DFT results

| formula | system | functional | remark | result |
|---|---|---|---|---|
| regular arsenic-arsenic bond near the interface of Al2O3 with the arsenic-terminated (001) face of In0.5Ga0.5As | 1.2 Å into the In0.5Ga0.5As from interface 1, the upper As-terminated (001) face of In0.5Ga0.5As against Al2O3, total charge 0, reaction: among the atoms of As-As + NH3, a step that breaks As-Al, O-Al and N-H and forms As-H | r²SCAN | one path at one site in one model; the reactants have a lower arrangement; not checked against measurements | ΔEIS vs. neutral site + NH3(g) -0.20 eV |
| a regular Si-Si bond near the interface of SiO2 on Si(001) (model 3) | 1.6 Å into the Si from interface 1, total charge 0, reaction: Si-Si + NH3 → Si-NH2 + H-Si | HISS | one path at one site in one model; not checked against measurements | ΔEIS vs. neutral site + NH3(g) 0.13 eV; energy at the top of the minimum-energy path relative to the unreacted neutral site and isolated NH3 3.12 eV; formation energy of the final state from the neutral site and gas-phase NH3 1.23 eV |